First-principles data

Task: estimate the PBE+D3(BJ) result for B2 CsH.
Answer: calculated largest gap near EF 2.584 eV and calculated HOMO-LUMO gap 2.584 eV
When CsH (Fm-3m) is measured, the band gap is 4.4 eV (at zero pressure).

Task: estimate the PBE0@PBE result for Ge3O8Si in No. 71.
Answer: calculated largest gap near EF 4.506 eV and calculated HOMO-LUMO gap 4.506 eV

Q: What does HSE06@PBE give for a neutral native Zr interstitial (Zr_i) in t-O2Zr ((001)-oriented, in-plane biaxial strain of -1.2%, supercell size 24 atoms)?
A: The calculated largest gap near EF is 2.947 eV and the calculated HOMO-LUMO gap is 1.757 eV.
Experimentally, undoped O2Zr (tetragonal, P42/nmc) has a band gap of 5.8 eV.

Task: estimate the HSE06@PBE result for B2Ga3InP6 in No. 156.
Answer: calculated largest gap near EF 0.913 eV and calculated HOMO-LUMO gap 0.913 eV

Task: estimate the PBEsol result for P replacing O (PO) in Bi2O2S in No. 139 (1 out of 10).
Answer: calculated largest gap near EF 0.369 eV and calculated HOMO-LUMO gap 0.000 eV

Task: estimate the r2SCAN+rVV10 result for 2H-WSe2 in P63/mmc (under +4.5% of biaxial strain in the (0001) plane).
Answer: calculated largest gap near EF 0.728 eV and calculated HOMO-LUMO gap 0.728 eV
As measured, unstrained WSe2 (2H, P63/mmc) has a band gap of 1.2 eV (bulk, indirect).

Q: What does PBEsol give for a neutral In-site vacancy (VIn) in spinel CdIn2O4 in No. 227 (periodic cell with 28 atoms)?
A: The calculated largest gap near EF is 0.854 eV and the calculated HOMO-LUMO gap is 0.000 eV.

Q: What does B3LYP give for nevskite (BiSe)?
A: The calculated largest gap near EF is 0.620 eV and the calculated HOMO-LUMO gap is 0.620 eV.

Task: estimate the HSE06 result for Ga replacing Zn (GaZn) in HgSeTeZn in No. 160 (1 out of 7) (remark: doubtful).
Answer: calculated largest gap near EF 0.754 eV and cell spin magnetic moment 1 μ_B

Q: What does HSE03 give for Mg3Zn2O5 in R-3m?
A: The calculated largest gap near EF is 4.483 eV and the calculated HOMO-LUMO gap is 4.483 eV.

Q: What does PBE+D4 give for Se in P3121 (under +3% of biaxial strain in the (0001) plane)?
A: The calculated largest gap near EF is 0.680 eV and the calculated HOMO-LUMO gap is 0.680 eV.
Measurements on unstrained Se (hexagonal, P3121) find a band gap of 1.74 eV (300 K).

Q: What does LDA give for MoSe3TeW in No. 156?
A: The calculated largest gap near EF is 0.412 eV and the calculated HOMO-LUMO gap is 0.412 eV.